First-principles data

Pt2S2SeTe(010) in Cm, #8 (7.5-Å-thick slab) was studied in r²SCAN (remark: doubtful: it includes the strain energy of another functional's geometry), where its surface energy equals 1.1 J m⁻².
Within AM05, Cd2NF(11-20) in R-3m, #166 (3.5-Å-thick slab) is found to have a surface energy of 1.0 J m⁻².
Within rev-vdW-DF2, a (110)-oriented surface of Ru-Pd-Zn-Pb compound RuPdZnPb in P4mm, #99 (6.8-Å-thick slab) (remark: doubtful: it includes the strain energy of another functional's geometry) is found to have a surface energy of 0.9 J m⁻².
Within WC, HfGeO4(001) in P2/c, #13 (9.9-Å-thick slab) (remark: doubtful: it includes the strain energy of another functional's geometry) is found to have a surface energy of 1.3 J m⁻².
Within GGA-PBEsol, ThCr2Si2-type BaRh2As2(101) (3.8-Å-thick slab) is found to have a surface energy of 1.1 J m⁻².
Within PW91, a (10-11)-oriented surface of strontium aluminum silicide (SrAl2Si2) in P-3m1, #164 (6.5-Å-thick slab) (remark: doubtful: it includes the strain energy of another functional's geometry) is found to have a surface energy of 0.6 J m⁻².
Within GGA-PBEsol, a (11-20)-oriented surface of magnesium phosphide (Mg3P2) in P-3m1, #164 (12.4-Å-thick slab) is found to have a surface energy of 1.0 J m⁻².
Within PET-OMat-S+D3(BJ) (machine-learned potential), wurtzite CdS(11-20) (8.4-Å-thick slab) is found to have a surface energy of 0.5 J m⁻².
A (10-10)-oriented surface of calcium silver phosphide (CaAgP) in P-62m, #189 (6.0-Å-thick slab) was studied in PBE+D3(BJ) (remark: doubtful: it includes the strain energy of another functional's geometry), where its surface energy equals 1.4 J m⁻².
Within WC, a (100)-oriented surface of tungsten titanium oxide (WTiO4) in I-4m2, #119 (7.8-Å-thick slab) (remark: doubtful: it includes the strain energy of another functional's geometry) is found to have a surface energy of 1.1 J m⁻².
A (010)-oriented surface of Au-Cu-Sn compound AuCu3Sn4 in C2/m, #12 (6.4-Å-thick slab) was studied in DFT-LDA (remark: doubtful: it includes the strain energy of another functional's geometry), where its surface energy equals 1.2 J m⁻².
A (10-10)-oriented surface of iron silicide (Fe2Si) in P-3m1, #164 (6.8-Å-thick slab) was studied in GGA-PBE, where its surface energy equals 2.1 J m⁻².
Within r²SCAN, Hg4ZnSeTe4(11-20) in R3m, #160 (4.5-Å-thick slab) (remark: doubtful: it includes the strain energy of another functional's geometry) is found to have a surface energy of 0.1 J m⁻².
Within MACE-MPA-0 (machine-learned potential), the (110) surface of Ta2O5 in Cmmm (3.7 Å film) is found to have a surface energy of 0.6 J m⁻².
Within GGA-PBEsol, a (100)-oriented surface of iridium telluride (IrTe2) in C2/m, #12 (10.0-Å-thick slab) is found to have a surface energy of 0.7 J m⁻².
Within PBE+D3(BJ), zinc-blende AlAs(110) (16.2-Å-thick slab) is found to have a surface energy of 1.0 J m⁻².
A (110)-oriented surface of Sc-Ta-Mn-Co compound ScTaMnCo in P4mm, #99 (10.8-Å-thick slab) was studied in r²SCAN (remark: doubtful), where its surface energy equals 2.5 J m⁻².
Within GGA-PBEsol, NiAs-type IrSn(10-10) (13.8-Å-thick slab) is found to have a surface energy of 1.4 J m⁻².
Within rev-vdW-DF2, ordered AlP0.2As0.8(11-20) in R3m, #160 (6.0-Å-thick slab) (remark: doubtful: it includes the strain energy of another functional's geometry) is found to have a surface energy of 1.0 J m⁻².
Within SevenNet-0 (machine-learned potential), a (010)-oriented surface of platinum palladium silicide (PtPdSi2) in Pmc2_1, #26 (12.0-Å-thick slab) is found to have a surface energy of 1.3 J m⁻².
Within PET-OMat-S (machine-learned potential), a (10-11)-oriented surface of Na-In compound NaIn2 in P6/mmm, #191 (11.1-Å-thick slab) is found to have a surface energy of 0.3 J m⁻².
Within rev-vdW-DF2, ordered Hf0.5Ti0.5N(010) in Pmmn, #59 (6.6-Å-thick slab) (remark: doubtful: it includes the strain energy of another functional's geometry) is found to have a surface energy of 1.9 J m⁻².
A (100)-oriented surface of thorium cobalt silicide (ThCoSi3) in I4mm, #107 (6.2-Å-thick slab) was studied in GGA-PBEsol, where its surface energy equals 1.6 J m⁻².
NaNbSeS(11-20) in P-6m2, #187 (8.5-Å-thick slab) was studied in GGA-PBE (remark: doubtful: it includes the strain energy of another functional's geometry), where its surface energy equals 1.1 J m⁻².
Within PET-OMAD-S (machine-learned potential), Ge4Si3C(11-20) in P3m1, #156 (7.6-Å-thick slab) is found to have a surface energy of 0.9 J m⁻².
A (100)-oriented surface of strontium palladium phosphide (SrPd2P2) in I4/mmm, #139 (6.3-Å-thick slab) was studied in DFT-LDA (remark: doubtful: it includes the strain energy of another functional's geometry), where its surface energy equals 1.1 J m⁻².
The (001) surface of rutile-type ZrO2 in P42/mnm (6.5 Å film) was studied in SevenNet-l3i5 (machine-learned potential), where its surface energy equals 1.3 J m⁻². As measured, ZrO2 (monoclinic, P21/c) has a mean surface energy of 2.9 J/m² (surface enthalpy, hydrated surface, averaged over facets, calorimetry on nanoparticles).
The (100) surface of Zr4CP4 in I4/mmm (9.2 Å film) was studied in PET-MAD-S 1.6 (machine-learned potential), where its surface energy equals 0.9 J m⁻².
The (010) surface of VSn2 in Fddd (9.5 Å film) was studied in GGA-PBE, where its surface energy equals 1.0 J m⁻².
Within GGA-PBE, monoclinic HfO2(001) (10.5-Å-thick slab) is found to have a surface energy of 1.4 J m⁻².
ordered Ba0.5Sr0.5O(11-20) in R-3m, #166 (7.6-Å-thick slab) was studied in rigid-ion Morse (force field), where its surface energy equals 1.0 J m⁻².
A (010)-oriented surface of tantalum vanadium hydride (TaVH) in Fdd2, #43 (4.5-Å-thick slab) was studied in GGA-PBE, where its surface energy equals 1.8 J m⁻².